DFT results

With ωB97X-D3(BJ), we obtain for the addition MoO2I2(g) + Si2H6(g) → Mo(SiH3O)2I2(g) a Hirshfeld atomic charge on molybdenum in reactant 1 of 0.75 e, a Si–Si distance of the second reactant's reacting bond of 2.33 angstrom, an order of the reacting silicon-silicon bond in the second reactant from Mayer analysis of 0.95 and a Hirshfeld charge of the reacting Si atom in the second reactant of 0.2 e.

With DFT (r2SCAN), we obtain for an In atom (bonded to 5 O; 3.93 Å from the defect) at an O vacancy holding one H (charge -1; as H on metal; the missing O was bonded to 1 In and 3 Zn; nearest metals Ga at 1.5 Å, In at 1.8 Å, Zn at 2.5 Å, Zn at 2.6 Å and Zn at 3.3 Å) in amorphous In-Ga-Zn oxide (In:Ga:Zn = 1:1:4) (remark: not checked against measurements; a learned potential made the glass; metals trap two of the electrons, and in HSE06 such forms are almost never as stable as charge +1; without the cell's charged background, about 0.2 eV higher per unit of positive charge; with the core hole its sign may differ) an In 1s BE shift (initial state only) vs. mean In BE of the defect-free film of -0.11 eV and an initial-state chemical shift of the In 1s XPS binding energy from the same atom's defect-free value of -0.18 eV.

Calculations on CH3CHNCH3* dissociation to CH3CNCH3* + H* on the Al3Sc(111) surface exposing both Al and Sc with harmonic transition-state theory on RPBE//rev-vdW-DF2 yield a log10 of the forward rate constant in s⁻¹ at 200 °C of 8.6, a log10 of the forward rate constant in s⁻¹ at 300 °C of 9.4, a log10 of the forward rate constant in s⁻¹ at 400 °C of 9.9, a log10 of the reverse rate coefficient in s⁻¹ per surface site at 300 °C, for unit coverages of the reacting species of 7.9 and a common logarithm of the reaction probability per molecule striking the surface from the gas at 300 °C of -3.9.

With r²SCAN on HSE06 geometries, we obtain for the Fe_{Ga}–V_{N} pair in GaN (charge 0, spin 2, about Cs symmetry, nucleus: Ga with 4 N at 1.91 to 1.96 Å, 3.21 Å from the atom with the most spin, mean of 2 alike) (remark: the isotropic part lacks core polarization; in a test radical the isotropic part was over 25% off the all-electron value) a Fermi contact term for ⁶⁹Ga of 5.27 MHz and a b(⁶⁹Ga) (axial hf term, A∥ = a + 2b) of 0.79 MHz.

Calculations on ThCr2Si2-type BaRh2As2 (I4/mmm) (r2SCAN structure) with LAK yield an average Fermi velocity of 5.03 ×10⁵ m/s.

With rev-vdW-DF2, we obtain for the surface reaction CH3C(O)NCH2(ads) + O(ads) → CH3C(O)NCH(ads) + OH(ads) on Ni(111) (remark: not checked against measurements) a surface reaction energy ΔE, each adsorbate in its own cell of 0.28 eV.

Calculations on H atoms randomly occupying interstitial sites in CoSi2 (Fm-3m) (5.8 defects per 100 lattice sites, static lattice, directionally averaged) with LDA + Kubo-Greenwood on PBEsol geometries (remark: not checked against measurements; the extrapolation to zero broadening is over 20% unsure) yield a residual electrical resistivity of 7.4 uOhm cm and a concentration-normalised residual resistivity of the defects of 1.3 μΩ cm per % of sites.

With r²SCAN+rVV10, we obtain for a shorted capacitor of wurtzite AlN (0001) between W(111) electrodes (8 cation planes thick, bcc W strained to fit the film, abrupt single-domain model, at the interface that the polarization points toward) (remark: not checked against measurements) an interfacial separation (outermost film cations to first electrode plane) of 2.15 angstrom, a buckling of the interfacial electrode plane of 0.26 angstrom, a net charge of the nearer electrode half by Bader partitioning, normalised to interface area of -4.40 e/nm², an average net Bader charge of the outermost N in the film of -2.38 e and a maximum vertical offset Δz of the film's N from its outermost cations (positive toward the electrode) of -0.42 angstrom.

With CCSD(T)//ωB97X-D3(BJ), we obtain for gaseous SH(NEtMe) (name: (ethylmethylamido)hydridosulfur) (remark: not checked against measurements) a vertical ionization energy of 9.07 eV, an IE_ad of 7.73 eV, an adiabatic electron affinity (AEA) with the anion as a loose complex of fragments of 0.15 eV and a vertical detachment energy of the anion (weakly bound fragments) of 2.64 eV.

With HSE06 (partly with r²SCAN force constants) + T-matrix and Boltzmann transport, we obtain for a Mg_{Zr} center in baddeleyite (ZrO2) (charge state -2, free-carrier scattering neglected, defect concentration 1×10²⁰ cm⁻³, lattice parameters a < b < c) (remark: the same calculation in r2SCAN missed its lab check on dopants that give free carriers; the defect's scattering is probably a little low; the host's anharmonic force constants fit less well than usual) a lattice contribution to the thermal conductivity parallel to a at room temperature of 9.27 W/(m K), a b-axis lattice thermal conductivity κ_lat at room temperature of 11.1 W/(m K) and a lattice thermal conductivity perpendicular to the ab plane at room temperature of 8.31 W/(m K).

Calculations on aqueous-phase Si–N bond breaking by H3PO4 in silicon nitride modeled by the Si(NH2)3-NHSiH3 cluster (explicit solvation by 3 further H2O, 1 mol dm⁻³ etchant, by an associative mechanism) with ωB97M-V/C-PCM//B3LYP-D4 (remark: this method missed its lab check) yield a free energy of the pre-reaction complex with respect to the isolated reactants at 25 °C of -1.0 kJ/mol, a Gibbs free energy of the first transition state (Si-O bond formation) relative to the separated reactants at 25 °C of 12.3 kJ/mol, a Gibbs free energy of the first intermediate (adduct) relative to the separated reactants at 25 °C of -31.0 kJ/mol, a relative Gibbs energy of TS2 (2 H transfers, 25 °C, separated reactants = 0) of -6.5 kJ/mol, a G_rel of intermediate 2 (adduct, 25 °C, reference: reactants at infinite separation) of -57.9 kJ/mol and a G(TS3, 2 H transfers) − ΣG(isolated reactants) at 25 °C of 18.1 kJ/mol.

Calculations on a Co_{i} center in Si (total magnetic moment 2 μB for q = +1 and 1 μB for q = 0) with DD-r²SCAN (remark: the spin is unsure; such values missed their lab check) yield a free-to-bound emission linewidth at 0 K (hole capture in charge state 0) of 0.16 eV.

With rev-vdW-DF2//r²SCAN+rVV10, we obtain for tricarbonyl(trimethylenemethane)ruthenium adsorbed on a full inhibitor layer of trimethoxy(propyl)silane (bound by Si(nPr)(OMe)3 → SiC5H13O2* + CH2O* + ½ H2; 2.0 per nm²), less one molecule per cell, on clean W(110) surface (cell footprint 1.48 nm²) (remark: not checked against measurements; the adsorbed molecule has taken so much charge that it has all but reacted; the reference layer relaxed to a lower form) a molecular E_ads, negative for exothermic adsorption of -4.01 eV.

With hybrid DFT (HSE06), we obtain for tetragonal (P42/nmc) HfO2 co-doped with 6.25 at.% Ca and 6.25 at.% Mo (cation basis) (no applied stress, one SQS realization with cell contents Hf28Ca2Mo2O64) (remark: not checked against measurements; the tetragonal cell is distorted, and is tetragonal only on average) a shortest axis of the pseudocubic unit cell of 5.087 angstrom, a middle pseudocubic lattice parameter of 5.117 angstrom and a longest pseudocubic lattice constant of 5.180 angstrom.

Calculations on the band of the O-H stretch of weakly hydrogen-bonded OH bonded to Si (2 modes per cell) at the reacting site before the step O-H* + SiMe2(NMe2)2 → O-SiMe(NMe2)2* + CH4 on α-cristobalite SiO2(101) surface with 4.9 single silanol groups per nm² (cell covering 1.6 square nanometres) with rev-vdW-DF2 (remark: such values missed their lab check in r2SCAN+rVV10) yield an intensity-weighted band centre (harmonic) of 3539 cm^-1.

With DFT (PBEsol), we obtain for MgO:Be (rock salt, 2 Be_Mg in 16 f.u.) (epitaxial (111) film, in-plane biaxial strain of +2%, single quasirandom supercell with P1 symmetry, a ≤ b ≤ c in pseudocubic notation) (remark: the same calculation in PBEsol on the r2SCAN+rVV10 structure missed its lab check) an a-axis high-frequency permittivity ε_∞ of 3.22, an electronic dielectric constant ε_∞ along b of 3.22 and a high-frequency relative permittivity parallel to the c axis of 3.24.